Relaxed structures from a DFT study of interstitial C near the interface of SiO2 on the polar faces of 4H-SiC (model 3)

They can include metastable forms and reference structures, such as a clean host or a free molecule. Learned potentials proposed many of the starting structures, and made any amorphous part.

A periodic cell (C92H8O62Si119), relaxed in r2SCAN:
281
Lattice="11.0972 0 0 -0.4268 11.089 0 -0.2774 0.1456 26.3739" pbc="T T T"
C 3.296 7.432 0.523
C 4.13 4.46 0.583
C 5.503 9.617 0.647
C 0.033 0.033 0.717
C 8.032 0.764 0.658
C 5.032 1.499 0.686
C 1.957 2.159 0.741
C 10.132 2.99 0.72
C 7.141 3.736 0.663
C 1.158 5.193 0.735
C 6.322 6.674 0.73
C 0.33 8.149 0.745
C 9.305 5.942 0.776
C 8.495 8.957 0.782
C 2.416 10.384 0.799
Si 3.716 2.719 1.225
Si 2.876 5.702 1.239
Si 9.771 1.243 1.263
Si 6.739 2.002 1.298
Si 0.728 3.472 1.334
Si 8.853 4.22 1.309
Si 5.855 4.95 1.287
Si 8.033 7.177 1.318
Si 5.022 7.905 1.263
Si 2.059 8.609 1.272
Si 10.208 9.424 1.35
Si 7.163 10.159 1.347
Si 4.184 10.858 1.261
Si -0.099 6.436 1.35
Si 1.622 0.511 1.599
C 2.115 8.582 3.123
C 9.723 1.263 3.195
C 6.725 2.001 3.189
C 3.714 2.713 3.163
C 0.749 3.466 3.227
C 8.86 4.222 3.205
C 5.864 4.947 3.179
C 2.901 5.685 3.154
C -0.087 6.447 3.24
C 8.024 7.193 3.208
C 5.032 7.901 3.163
C 10.124 9.408 3.224
C 7.142 10.144 3.216
C 4.159 10.863 3.183
C 1.591 0.462 3.396
Si 0.771 9.715 3.739
Si 6.282 0.282 3.835
Si 8.435 2.5 3.829
Si 5.429 3.226 3.809
Si 2.464 3.966 3.817
Si 7.58 5.458 3.822
Si 4.596 6.184 3.811
Si 1.638 6.91 3.836
Si 6.733 8.407 3.826
Si 3.773 9.13 3.814
Si 8.845 10.648 3.849
Si 3.308 0.993 3.889
Si 0.311 1.751 3.909
Si 10.571 4.723 3.852
Si 9.731 7.69 3.865
C 1.046 9.382 5.454
C 6.24 0.314 5.731
C 8.418 2.536 5.731
C 5.434 3.245 5.715
C 2.471 3.966 5.728
C 10.571 4.782 5.749
C 7.583 5.475 5.724
C 4.612 6.193 5.717
C 1.677 6.87 5.742
C 6.757 8.415 5.726
C 3.891 9.135 5.721
C 8.693 10.712 5.736
C 3.283 1.016 5.795
C 0.283 1.851 5.795
C 9.715 7.735 5.762
C 0.342 10.306 6.129
Si 6.712 2.024 6.347
Si 5.878 4.969 6.344
Si 9.673 1.307 6.379
Si 3.743 2.754 6.376
Si 0.747 3.561 6.387
Si 8.867 4.259 6.353
Si 2.928 5.666 6.372
Si -0.07 6.512 6.373
Si 8.019 7.195 6.362
Si 5.092 7.899 6.364
Si 2.289 8.531 6.375
Si 9.877 9.492 6.428
Si 7.06 10.164 6.363
Si 4.15 10.88 6.383
Si 1.584 0.743 6.582
C 6.718 2.026 8.234
C 8.876 4.261 8.239
C 5.872 4.988 8.236
C 9.708 1.294 8.261
C 3.738 2.784 8.265
C 0.764 3.54 8.286
C 2.896 5.726 8.269
C -0.082 6.499 8.267
C 8.016 7.209 8.252
C 5.024 7.93 8.26
C 2.055 8.696 8.258
C 10.107 9.447 8.32
C 7.134 10.148 8.259
C 4.158 10.897 8.268
C 1.613 0.634 8.426
Si 7.162 3.759 8.84
Si 8 0.789 8.868
Si 5.004 1.544 8.882
Si 10.148 3.02 8.882
Si 4.166 4.497 8.899
Si 1.185 5.264 8.915
Si 9.307 5.994 8.88
Si 6.316 6.712 8.876
Si 3.318 7.445 8.924
Si 0.329 8.223 8.908
Si 8.417 8.922 8.94
Si 5.436 9.66 8.893
Si 2.461 10.424 8.928
Si 10.976 0.086 8.96
Si 2.053 2.342 8.989
C 7.999 0.78 10.743
C 7.163 3.765 10.706
C 4.992 1.547 10.769
C 10.15 3.007 10.764
C 4.151 4.504 10.794
C 1.176 5.263 10.818
C 9.32 5.998 10.768
C 6.319 6.724 10.756
C 3.298 7.447 10.834
C 0.336 8.234 10.848
C 8.445 8.917 10.849
C 5.437 9.66 10.779
C 2.452 10.419 10.822
C 10.975 0.084 10.864
C 2.051 2.328 10.879
Si 6.72 2.034 11.296
Si 8.881 4.262 11.318
Si 5.879 4.997 11.321
Si 9.661 1.31 11.443
Si 0.736 3.543 11.438
Si 8.023 7.169 11.448
Si 5.023 7.929 11.4
Si 7.147 10.151 11.401
Si 4.168 10.903 11.404
Si 1.605 0.581 11.454
Si 3.768 2.8 11.498
Si 2.873 5.717 11.483
Si -0.086 6.502 11.462
Si 2.046 8.712 11.496
Si 10.146 9.453 11.521
C 6.715 2.015 13.108
C 8.904 4.273 13.141
C 5.858 5.003 13.138
C 1.605 0.608 13.337
C 0.704 3.542 13.315
C 5.026 7.897 13.274
C 7.136 10.127 13.275
C 4.188 10.9 13.288
C 9.609 1.319 13.368
C 2.865 5.694 13.445
C -0.065 6.509 13.386
C 8.027 7.127 13.376
C 2.078 8.738 13.435
C 3.797 2.801 13.474
C 10.152 9.477 13.486
Si 6.32 0.351 13.785
Si 3.36 1.041 13.935
Si 0.237 1.814 13.857
Si 8.284 2.673 13.874
Si 5.651 3.319 13.911
Si 10.51 4.782 13.897
Si 7.537 5.284 13.896
Si 4.632 6.155 13.875
Si 6.738 8.368 13.857
Si 1.648 7.013 14.042
Si 9.715 7.702 14.027
Si 3.851 9.177 13.974
Si 8.775 10.678 14.01
Si 2.387 3.933 14.062
Si 0.803 10.01 14.077
C 7.168 3.748 15.125
O 6.438 0.567 15.402
O 0.091 1.876 15.471
O 10.204 4.847 15.527
O 4.851 5.952 15.487
H 9.704 7.668 15.51
O 6.698 8.263 15.483
O 3.421 0.855 15.558
O 4.219 9.154 15.608
O 8.452 10.687 15.645
O 2.048 3.651 15.696
O 1.768 7.206 15.68
O 1.007 10.255 15.725
H 7.177 3.741 16.211
Si 1.013 2.657 16.539
Si 5.541 8.755 16.507
Si 7.102 11.111 16.463
Si 2.394 0.176 16.607
Si 10.506 4.89 17.113
Si 4.706 6.053 17.084
Si 1.86 6.76 17.233
O 6.292 9.96 17.292
O 1.703 1.455 17.355
O 7.904 1.214 17.467
O -0.005 3.436 17.526
O 0.584 5.879 17.512
O 3.171 5.872 17.497
O 5.201 7.541 17.52
O 5.509 4.867 17.807
O 2.72 10.526 17.815
O 9.313 5.494 18.031
O 1.828 7.86 18.416
Si 7.6 1.669 18.965
O 7.037 3.182 19.02
Si 5.721 4.101 19.213
O 10.507 7.644 19.43
Si 2.586 10.518 19.428
Si 9.627 6.263 19.453
O 4.465 3.167 19.628
O 6.53 0.677 19.689
Si 0.91 8.213 19.718
O 8.998 1.605 19.779
O 1.161 9.822 19.847
O 3.84 9.602 19.911
O 8.18 6.666 20.025
O 3.077 0.924 20.062
O 5.974 5.215 20.354
O 10.424 5.161 20.355
O 5.896 7.872 20.501
Si 3.852 2.167 20.76
Si 6.772 6.548 20.795
Si 4.784 8.923 21.034
O 1.363 7.599 21.158
Si 6.282 0.592 21.303
Si 9.057 1.677 21.387
O 5.035 1.543 21.677
O 2.909 3.019 21.749
O 9.415 3.174 21.833
Si 10.355 4.482 21.819
O 5.577 10.151 21.755
O 10.133 0.641 21.986
O 7.611 1.217 21.984
O 3.824 8.097 22.028
O 2.804 5.664 22.059
Si 2.481 7.239 22.273
O 0.692 4.13 22.446
O 7.101 6.386 22.376
Si 2.295 4.231 22.614
O 9.637 5.552 22.771
O 8.749 9.611 23.226
Si 8.251 5.986 23.429
Si 9.509 11.033 23.423
O 2.034 7.543 23.837
O -0.118 11.007 24.089
O 2.709 4.167 24.194
O 8.668 7.263 24.309
Si 8.052 8.725 24.389
O 9.038 0.797 24.45
O 7.759 4.9 24.49
O 6.445 8.601 24.477
O 7.179 2.409 24.648
O 5.283 4.064 24.594
O 5.96 11.088 24.65
O 4.122 6.358 24.708
O 3.964 9.079 24.652
Si 3.204 7.678 25.007
Si 3.932 4.782 25.087
Si 7.603 0.965 25.178
Si 6.767 3.846 25.185
Si 5.383 9.654 25.163
Si 0.822 0.39 25.537
O 1.352 1.966 25.689
O 1.756 10.56 25.747
O 8.511 9.437 25.758
H 4.761 1.633 25.96
H 9.893 3.161 25.996
H 0.82 5.327 26.009
H 6.07 6.809 26.009
H 0.018 8.287 26.02
H 9.068 6.099 26.061

A periodic cell (C92H8O62Si119, net moment 2 μB), relaxed in r2SCAN:
281
Lattice="11.0972 0 0 -0.4268 11.089 0 -0.2774 0.1456 26.3739" pbc="T T T"
C 4.167 4.454 0.516
C 3.285 7.47 0.543
C 7.159 3.746 0.649
C 0.049 0.043 0.736
C 8.047 0.772 0.661
C 5.051 1.499 0.676
C 1.971 2.174 0.731
C 10.142 3 0.718
C 1.161 5.205 0.685
C 6.319 6.695 0.741
C 5.519 9.627 0.661
C 9.295 5.954 0.766
C 0.336 8.169 0.755
C 8.518 8.971 0.812
C 2.429 10.405 0.816
Si 2.907 5.689 1.147
Si 3.739 2.729 1.19
Si 9.783 1.253 1.266
Si 6.754 2.011 1.29
Si 0.738 3.492 1.316
Si 8.864 4.23 1.31
Si 5.87 4.958 1.267
Si -0.106 6.446 1.313
Si 8.033 7.192 1.332
Si 5.015 7.924 1.28
Si 2.037 8.653 1.326
Si 4.202 10.865 1.271
Si 10.237 9.438 1.398
Si 7.181 10.17 1.36
Si 1.637 0.535 1.605
C 2.966 5.647 3.009
C 3.747 2.73 3.128
C 9.738 1.271 3.193
C 6.742 2.006 3.184
C 0.76 3.5 3.216
C 8.876 4.231 3.208
C 5.888 4.954 3.162
C -0.091 6.458 3.201
C 8.02 7.208 3.218
C 5.006 7.925 3.184
C 2.037 8.653 3.219
C 7.167 10.152 3.233
C 4.173 10.862 3.191
C 10.178 9.422 3.282
C 1.62 0.537 3.396
Si 1.694 6.854 3.622
Si 6.302 0.285 3.839
Si 8.45 2.506 3.828
Si 5.452 3.237 3.797
Si 2.49 3.971 3.779
Si 7.593 5.464 3.822
Si 4.609 6.182 3.782
Si 6.716 8.422 3.84
Si 3.353 1.029 3.869
Si 0.319 1.797 3.896
Si 10.588 4.753 3.854
Si 9.729 7.694 3.874
Si 3.725 9.142 3.856
Si 0.767 9.879 3.945
Si 8.877 10.652 3.869
C 1.992 6.561 5.345
C 6.288 0.292 5.737
C 8.437 2.523 5.732
C 5.458 3.238 5.707
C 2.508 3.896 5.703
C 7.601 5.472 5.726
C 4.683 6.173 5.698
C 6.662 8.441 5.737
C 3.332 1.018 5.763
C 0.302 1.844 5.778
C 10.582 4.793 5.764
C 9.593 7.748 5.769
C 3.686 9.16 5.767
C 0.7 10.028 5.822
C 8.839 10.673 5.763
C 1.182 7.372 6.081
Si 6.728 2.016 6.347
Si 5.918 4.955 6.343
Si 3.058 5.548 6.341
Si 1.587 0.631 6.408
Si 9.705 1.304 6.383
Si 3.77 2.718 6.364
Si 0.769 3.553 6.378
Si 8.873 4.249 6.36
Si 7.929 7.218 6.371
Si 4.972 7.92 6.366
Si 10.103 9.453 6.415
Si 7.134 10.153 6.37
Si 4.165 10.882 6.386
Si 10.774 6.522 6.504
Si 1.975 8.897 6.529
C 6.713 2.023 8.235
C 8.856 4.257 8.249
C 5.855 4.986 8.236
C 2.864 5.738 8.227
C 1.591 0.588 8.311
C 9.704 1.295 8.263
C 3.73 2.776 8.252
C 0.752 3.535 8.272
C 7.977 7.211 8.264
C 4.984 7.939 8.259
C 10.121 9.438 8.312
C 7.138 10.148 8.262
C 4.15 10.904 8.275
C -0.165 6.487 8.365
C 2.015 8.748 8.386
Si 7.143 3.755 8.846
Si 10.975 0.078 8.942
Si 7.997 0.79 8.87
Si 4.999 1.545 8.883
Si 2.029 2.308 8.928
Si 10.135 3.018 8.883
Si 4.141 4.497 8.888
Si 1.153 5.259 8.907
Si 9.243 5.983 8.936
Si 6.279 6.719 8.879
Si 3.281 7.46 8.915
Si 8.418 8.925 8.932
Si 5.426 9.665 8.892
Si 0.297 8.223 8.983
Si 2.448 10.455 8.972
C 7.986 0.781 10.745
C 7.142 3.764 10.711
C 4.98 1.549 10.768
C 2.027 2.31 10.839
C 10.131 3.009 10.765
C 4.125 4.505 10.783
C 1.157 5.262 10.815
C 9.278 5.993 10.809
C 6.29 6.727 10.759
C 3.273 7.447 10.835
C 8.432 8.916 10.849
C 5.421 9.662 10.78
C 10.966 0.081 10.856
C 0.31 8.23 10.895
C 2.439 10.441 10.853
Si 6.706 2.033 11.3
Si 8.856 4.254 11.336
Si 5.854 4.997 11.319
Si 9.649 1.307 11.441
Si 0.721 3.536 11.424
Si 4.997 7.932 11.403
Si 7.133 10.15 11.402
Si 4.158 10.91 11.416
Si 1.585 0.585 11.464
Si 3.743 2.795 11.478
Si 2.85 5.718 11.483
Si -0.112 6.494 11.481
Si 7.992 7.174 11.464
Si 2.029 8.717 11.508
Si 10.125 9.455 11.537
C 6.698 2.014 13.11
C 5.837 5.002 13.136
C 8.885 4.266 13.156
C 1.585 0.611 13.344
C 0.69 3.537 13.306
C 5.006 7.9 13.279
C 7.12 10.128 13.278
C 4.175 10.903 13.297
C 9.593 1.316 13.369
C 2.847 5.694 13.446
C -0.082 6.503 13.402
C 8.003 7.129 13.39
C 2.062 8.74 13.445
C 3.774 2.8 13.459
C 10.134 9.478 13.498
Si 6.306 0.352 13.793
Si 3.343 1.044 13.933
Si 0.218 1.815 13.862
Si 8.263 2.668 13.883
Si 5.628 3.317 13.906
Si 10.494 4.775 13.903
Si 7.515 5.281 13.902
Si 4.614 6.157 13.876
Si 6.717 8.372 13.866
Si 1.633 7.012 14.049
Si 9.695 7.7 14.037
Si 3.834 9.18 13.982
Si 8.759 10.677 14.016
Si 2.369 3.932 14.056
Si 0.787 10.012 14.084
C 7.139 3.745 15.129
O 6.432 0.574 15.409
O 0.07 1.884 15.475
O 10.194 4.836 15.534
O 4.84 5.962 15.488
H 9.685 7.667 15.52
O 6.677 8.276 15.492
O 3.407 0.867 15.556
O 4.201 9.165 15.615
O 2.033 3.65 15.691
O 1.767 7.205 15.686
O 0.997 10.259 15.73
O 8.44 10.684 15.65
H 7.143 3.74 16.214
Si 0.999 2.659 16.541
Si 5.521 8.768 16.516
Si 7.095 11.116 16.471
Si 2.387 0.18 16.607
Si 10.499 4.891 17.118
Si 4.7 6.061 17.086
Si 1.859 6.756 17.238
O 6.276 9.972 17.303
O 1.69 1.455 17.356
O 7.916 1.215 17.472
O -0.011 3.439 17.535
O 0.577 5.881 17.513
O 3.167 5.863 17.501
O 5.181 7.553 17.527
O 5.523 4.885 17.803
O 2.725 10.531 17.808
O 9.306 5.506 18.03
O 1.832 7.857 18.421
Si 7.619 1.685 18.967
O 7.064 3.201 19.009
Si 5.742 4.112 19.203
O 10.509 7.653 19.43
Si 2.601 10.521 19.421
Si 9.633 6.27 19.452
O 4.492 3.163 19.601
O 6.545 0.699 19.693
Si 0.913 8.221 19.719
O 9.014 1.623 19.788
O 1.175 9.829 19.844
O 3.86 9.608 19.9
O 8.191 6.666 20.043
O 3.094 0.928 20.052
O 10.444 5.159 20.332
O 5.981 5.217 20.356
O 5.904 7.871 20.53
Si 3.869 2.177 20.738
Si 6.782 6.544 20.813
Si 4.794 8.937 21.038
O 1.358 7.616 21.165
Si 6.294 0.612 21.305
Si 9.07 1.697 21.396
O 5.043 1.56 21.673
O 2.922 3.05 21.702
O 9.436 3.193 21.844
Si 10.381 4.499 21.806
O 5.59 10.169 21.75
O 10.139 0.652 21.998
O 7.621 1.24 21.989
O 3.818 8.136 22.035
O 2.817 5.699 22.061
Si 2.479 7.271 22.281
O 0.716 4.148 22.437
O 7.113 6.363 22.392
Si 2.321 4.251 22.588
O 9.679 5.599 22.735
O 8.752 9.623 23.249
Si 8.293 5.985 23.424
Si 9.516 11.043 23.436
O 2.026 7.585 23.841
O -0.111 11.004 24.102
O 2.769 4.161 24.156
O 8.681 7.265 24.313
Si 8.069 8.728 24.416
O 9.051 0.819 24.46
O 5.364 4.174 24.526
O 7.873 4.858 24.477
O 6.463 8.598 24.508
O 7.148 2.401 24.649
O 4.102 6.402 24.714
O 3.974 9.11 24.658
O 5.983 11.083 24.652
Si 3.98 4.808 25.04
Si 3.189 7.724 25.018
Si 7.612 0.971 25.183
Si 6.811 3.865 25.165
Si 5.399 9.659 25.178
Si 0.83 0.392 25.549
O 1.353 1.972 25.684
O 8.544 9.431 25.785
O 1.768 10.568 25.765
H 4.791 1.612 25.951
H 9.895 3.169 25.993
H 0.789 5.321 25.963
H 6.06 6.851 26.02
H 0.044 8.345 26.031
H 9.025 6.105 26.052

A periodic cell (C92H8O62Si119, charge -1, net moment 1 μB), relaxed in r2SCAN:
281
Lattice="11.0972 0 0 -0.4268 11.089 0 -0.2774 0.1456 26.3739" pbc="T T T"
C 4.16 4.456 0.523
C 3.284 7.468 0.542
C 0.045 0.041 0.743
C 8.043 0.772 0.666
C 5.046 1.5 0.682
C 1.967 2.172 0.741
C 10.14 3 0.726
C 7.154 3.748 0.654
C 1.16 5.203 0.686
C 6.318 6.695 0.746
C 5.516 9.626 0.666
C 9.294 5.955 0.77
C 0.338 8.165 0.767
C 8.519 8.971 0.821
C 2.425 10.4 0.821
Si 3.733 2.732 1.203
Si 2.897 5.695 1.171
Si 9.783 1.253 1.276
Si 6.749 2.013 1.299
Si 0.739 3.494 1.327
Si 8.862 4.233 1.319
Si 5.863 4.96 1.279
Si -0.102 6.441 1.331
Si 8.033 7.192 1.345
Si 5.011 7.921 1.29
Si 2.041 8.647 1.343
Si 4.196 10.866 1.279
Si 10.241 9.432 1.416
Si 7.18 10.169 1.369
Si 1.635 0.53 1.62
C 2.942 5.674 3.021
C 3.739 2.738 3.136
C 9.736 1.272 3.198
C 6.738 2.008 3.188
C 0.759 3.501 3.222
C 8.867 4.232 3.212
C 5.878 4.958 3.169
C -0.103 6.448 3.203
C 8.018 7.212 3.225
C 5.005 7.925 3.188
C 2.051 8.652 3.216
C 7.164 10.153 3.239
C 4.171 10.868 3.195
C 10.178 9.42 3.292
C 1.614 0.529 3.407
Si 1.644 6.89 3.748
Si 6.297 0.287 3.842
Si 8.447 2.51 3.83
Si 5.445 3.241 3.801
Si 2.486 4 3.789
Si 7.586 5.471 3.826
Si 4.582 6.184 3.789
Si 6.711 8.42 3.843
Si 3.343 1.032 3.873
Si 0.322 1.798 3.901
Si 10.585 4.755 3.853
Si 9.743 7.694 3.901
Si 3.721 9.142 3.853
Si 8.878 10.65 3.874
Si 0.769 9.845 3.98
C 1.985 6.508 5.441
C 6.277 0.296 5.74
C 8.433 2.534 5.734
C 5.456 3.24 5.711
C 2.514 3.895 5.715
C 7.594 5.477 5.73
C 4.677 6.17 5.709
C 1.048 7.517 5.721
C 6.635 8.448 5.74
C 3.327 1.021 5.769
C 0.294 1.869 5.782
C 10.579 4.817 5.758
C 9.532 7.773 5.783
C 3.663 9.159 5.762
C 0.674 10.087 5.842
C 8.825 10.687 5.766
Si 6.725 2.019 6.345
Si 5.914 4.958 6.341
Si 1.577 0.657 6.413
Si 9.702 1.315 6.378
Si 3.77 2.718 6.363
Si 0.767 3.578 6.37
Si 8.879 4.266 6.352
Si 3.063 5.541 6.394
Si -0.291 6.591 6.431
Si 7.902 7.227 6.375
Si 4.948 7.922 6.36
Si 10.092 9.463 6.413
Si 7.124 10.156 6.365
Si 4.15 10.873 6.379
Si 1.913 8.867 6.468
C 6.715 2.023 8.236
C 8.863 4.26 8.245
C 5.86 4.983 8.242
C 1.593 0.593 8.319
C 9.706 1.298 8.263
C 3.736 2.772 8.258
C 0.757 3.538 8.273
C 2.885 5.721 8.274
C -0.133 6.494 8.314
C 7.975 7.211 8.269
C 4.984 7.936 8.26
C 2.014 8.721 8.345
C 10.119 9.441 8.315
C 7.136 10.148 8.262
C 4.149 10.898 8.272
Si 7.151 3.756 8.841
Si 10.977 0.079 8.935
Si 7.999 0.789 8.864
Si 5 1.539 8.878
Si 2.034 2.31 8.928
Si 10.141 3.022 8.874
Si 4.154 4.487 8.903
Si 1.162 5.261 8.898
Si 9.267 5.99 8.902
Si 6.28 6.716 8.878
Si 3.283 7.455 8.91
Si 8.419 8.925 8.925
Si 5.425 9.661 8.885
Si 2.444 10.437 8.944
Si 0.304 8.219 8.954
C 7.99 0.779 10.743
C 7.15 3.762 10.711
C 4.985 1.544 10.769
C 2.034 2.31 10.843
C 10.138 3.008 10.762
C 4.137 4.497 10.798
C 1.161 5.261 10.814
C 9.291 5.995 10.789
C 6.293 6.723 10.761
C 3.277 7.446 10.835
C 8.435 8.916 10.847
C 5.425 9.659 10.778
C 2.44 10.432 10.838
C 10.969 0.081 10.854
C 0.315 8.228 10.882
Si 6.711 2.031 11.294
Si 8.865 4.257 11.323
Si 5.862 4.994 11.321
Si 9.654 1.307 11.432
Si 0.727 3.536 11.418
Si 8 7.172 11.449
Si 5.001 7.929 11.398
Si 7.137 10.149 11.395
Si 4.159 10.904 11.405
Si 1.591 0.58 11.453
Si 3.75 2.79 11.479
Si 2.856 5.716 11.476
Si -0.105 6.495 11.469
Si 2.031 8.713 11.498
Si 10.13 9.453 11.523
C 6.704 2.012 13.108
C 8.893 4.268 13.149
C 5.845 5.001 13.14
C 1.591 0.607 13.339
C 0.696 3.536 13.305
C 5.011 7.898 13.277
C 7.124 10.126 13.275
C 4.178 10.899 13.292
C 9.599 1.315 13.365
C 2.852 5.691 13.446
C -0.077 6.503 13.396
C 8.01 7.127 13.382
C 2.065 8.738 13.443
C 3.78 2.796 13.465
C 10.139 9.477 13.492
Si 6.31 0.35 13.786
Si 3.347 1.04 13.929
Si 0.225 1.812 13.854
Si 8.271 2.668 13.874
Si 5.636 3.315 13.905
Si 10.501 4.775 13.895
Si 7.524 5.281 13.897
Si 4.619 6.155 13.871
Si 6.723 8.369 13.857
Si 1.637 7.01 14.043
Si 9.701 7.699 14.028
Si 3.838 9.177 13.976
Si 8.764 10.676 14.008
Si 2.376 3.93 14.053
Si 0.79 10.009 14.077
C 7.152 3.743 15.127
O 6.432 0.57 15.406
O 0.077 1.878 15.47
O 10.205 4.838 15.53
O 4.842 5.962 15.487
H 9.69 7.665 15.512
O 6.685 8.273 15.486
O 3.41 0.861 15.555
O 4.206 9.16 15.614
O 8.444 10.687 15.647
O 2.038 3.648 15.693
O 1.765 7.199 15.686
O 0.997 10.255 15.728
H 7.16 3.736 16.212
Si 1.003 2.655 16.535
Si 5.529 8.764 16.508
Si 7.098 11.114 16.464
Si 2.387 0.176 16.601
Si 10.506 4.888 17.113
Si 4.706 6.06 17.082
Si 1.862 6.753 17.236
O 6.283 9.968 17.298
O 1.693 1.452 17.354
O 7.914 1.211 17.472
O -0.01 3.433 17.53
O 0.587 5.871 17.522
O 3.174 5.867 17.505
O 5.192 7.55 17.525
O 5.526 4.881 17.801
O 2.724 10.528 17.806
O 9.313 5.503 18.027
O 1.831 7.856 18.419
Si 7.618 1.679 18.967
O 7.065 3.197 19.011
Si 5.743 4.109 19.201
O 10.511 7.65 19.43
Si 2.601 10.52 19.418
Si 9.636 6.265 19.451
O 4.493 3.16 19.599
O 6.54 0.697 19.692
Si 0.916 8.217 19.721
O 9.012 1.612 19.789
O 1.175 9.827 19.841
O 3.86 9.607 19.899
O 3.092 0.927 20.048
O 8.191 6.662 20.036
O 10.446 5.156 20.333
O 5.982 5.217 20.351
O 5.908 7.871 20.525
Si 3.866 2.177 20.738
Si 6.784 6.543 20.811
Si 4.795 8.934 21.036
O 1.362 7.616 21.165
Si 6.29 0.61 21.306
Si 9.069 1.69 21.399
O 5.037 1.556 21.672
O 2.918 3.051 21.697
O 5.59 10.167 21.747
O 9.437 3.188 21.836
Si 10.38 4.496 21.808
O 10.133 0.645 22.003
O 7.615 1.244 21.985
O 3.821 8.128 22.028
O 2.811 5.696 22.057
Si 2.48 7.269 22.288
O 0.715 4.145 22.437
O 7.113 6.359 22.388
Si 2.321 4.25 22.595
O 9.671 5.595 22.732
O 8.751 9.622 23.256
Si 8.287 5.982 23.429
Si 9.512 11.043 23.449
O 2.026 7.589 23.84
O -0.115 11.013 24.11
O 2.77 4.156 24.156
O 8.678 7.265 24.307
Si 8.067 8.728 24.425
O 9.039 0.824 24.457
O 5.359 4.176 24.528
O 7.865 4.851 24.472
O 6.461 8.598 24.507
O 7.137 2.399 24.652
O 4.093 6.398 24.704
O 3.976 9.104 24.655
O 5.981 11.079 24.653
Si 3.187 7.722 25.03
Si 3.976 4.808 25.054
Si 7.604 0.971 25.194
Si 6.803 3.863 25.177
Si 5.396 9.656 25.188
Si 0.828 0.393 25.564
O 1.35 1.973 25.689
O 8.542 9.43 25.79
O 1.765 10.568 25.767
H 4.784 1.617 25.957
H 9.895 3.171 26.001
H 0.79 5.32 25.964
H 6.059 6.847 26.024
H 0.045 8.343 26.044
H 9.024 6.108 26.057
